DFT results

compound; space group; functional; dip position in the reflection spectrum [nm]; reflectance at the local minimum of the reflection spectrum [%]
Y3MgCu8; R3m; r²SCAN; 460; 48